SSn3Te2 in No. 8
functional: optB88-vdW
formation energy per atom: -0.39 eV atom⁻¹